* 5-layer stack of MoS2 in AbA BcB CbC BcB AbA stacking, site order: bottom to top, uppercase = anion: optB86b-vdW (remark: not checked against measurements) mean electrostatic potential at layer 2's atoms minus layer 1's (from the bottom) -50.2 mV, mean electrostatic potential at layer 3's atoms minus layer 2's (from the bottom) -1.4 mV, mean electrostatic potential at layer 4's atoms minus layer 3's (from the bottom) 1.4 mV, mean electrostatic potential at layer 5's atoms minus layer 4's (from the bottom) 50.2 mV
* 5-layer stack of BN in Ab Bc Ca Ac Ba stacking, site order: bottom to top, uppercase = anion: optB86b-vdW (remark: not checked against measurements) mean electrostatic potential at layer 2's atoms minus layer 1's (from the bottom) 163.1 mV, mean electrostatic potential at layer 3's atoms minus layer 2's (from the bottom) 145.1 mV, mean electrostatic potential at layer 4's atoms minus layer 3's (from the bottom) -1.2 mV, mean electrostatic potential at layer 5's atoms minus layer 4's (from the bottom) -161.0 mV
* 5L WS2 (AbA BcB AbA CaC AcA), site order: bottom to top, uppercase = anion: r2SCAN+rVV10 (remark: not checked against measurements) mean electrostatic potential at layer 2's atoms minus layer 1's (from the bottom) -46.1 mV, electron transfer upward from layer 1 to layer 2 1.66 ×10¹² cm⁻², mean electrostatic potential at layer 3's atoms minus layer 2's (from the bottom) 55.1 mV, electron transfer upward from layer 2 to layer 3 -1.72 ×10¹² cm⁻², mean electrostatic potential at layer 4's atoms minus layer 3's (from the bottom) 54.5 mV, electron transfer upward from layer 3 to layer 4 -1.68 ×10¹² cm⁻²
* 5-layer stack of WSe2 in AbA BcB AbA BcB CaC stacking, site order: bottom to top, uppercase = anion: LDA (remark: not checked against measurements) mean electrostatic potential at layer 2's atoms minus layer 1's (from the bottom) -49.6 mV, mean electrostatic potential at layer 3's atoms minus layer 2's (from the bottom) 60.7 mV, mean electrostatic potential at layer 4's atoms minus layer 3's (from the bottom) -63.6 mV, mean electrostatic potential at layer 5's atoms minus layer 4's (from the bottom) -78.0 mV
* 7-layer stack of H-MoTe2 in AbA BcB CaC AbA BcB CaC AbA stacking, site order: bottom to top, uppercase = anion: optB86b-vdW (remark: not checked against measurements) mean electrostatic potential at layer 2's atoms minus layer 1's (from the bottom) -46.8 mV, mean electrostatic potential at layer 3's atoms minus layer 2's (from the bottom) -57.0 mV, mean electrostatic potential at layer 4's atoms minus layer 3's (from the bottom) -57.0 mV, mean electrostatic potential at layer 5's atoms minus layer 4's (from the bottom) -57.0 mV, mean electrostatic potential at layer 6's atoms minus layer 5's (from the bottom) -57.1 mV, mean electrostatic potential at layer 7's atoms minus layer 6's (from the bottom) -63.7 mV
* 6-layer stack of InSe in AbbA BccB AbbA BccB AbbA BccB stacking, site order: bottom to top, uppercase = anion: LDA (remark: not checked against measurements) mean electrostatic potential at layer 2's atoms minus layer 1's (from the bottom) 4.9 mV, mean electrostatic potential at layer 3's atoms minus layer 2's (from the bottom) 22.8 mV, mean electrostatic potential at layer 4's atoms minus layer 3's (from the bottom) -18.0 mV, mean electrostatic potential at layer 5's atoms minus layer 4's (from the bottom) 16.3 mV, mean electrostatic potential at layer 6's atoms minus layer 5's (from the bottom) -39.1 mV